crystal, system, functional, remark, Hirshfeld moment on Mg [μB], total magnetic moment [μB]
individual Mg atom on a free-standing 1H-MoTe2 membrane with a single-atom Mo vacancy, at its adsorption site, r2SCAN+rVV10, the spin state depends on the k-mesh, 0.02, 2